r²SCAN on HSE06 geometries predicts that a Si vacancy in zircon (ZrSiO4) (charge 0, spin 1, about C1 symmetry, nucleus: O with 1 Si at 1.64 Å and 2 Zr at 2.17 to 2.24 Å, 2.65 Å from the atom with the most spin) (remark: a lower, rearranged state exists; the state is in doubt; in a test radical the isotropic part was over 25% off the all-electron value) has an isotropic hyperfine interaction with the oxygen-17 nucleus of -3.52 MHz and a ¹⁷O dipolar hyperfine coupling T (A∥ = a_iso + 2T) of -2.42 MHz.
harmonic transition-state theory on r²SCAN+rVV10//rev-vdW-DF2 gives the reaction CH3CH2I* → CH2CH2I* + H* on Ir(111) precovered with 11.6 F per nm² (1.03 nm² cell) (remark: the same calculation in rev-vdW-DF2 missed its lab check on clean surfaces' barriers) a log10 of the rate constant of the forward reaction in s⁻¹ at 200 °C of 2.9, a log10 of the rate constant of the forward reaction in s⁻¹ at 300 °C of 4.3, a log10 of the rate constant of the forward reaction in s⁻¹ at 400 °C of 5.4 and a log10 k_b (s⁻¹ per site, unit coverages) at 300 °C of 3.8.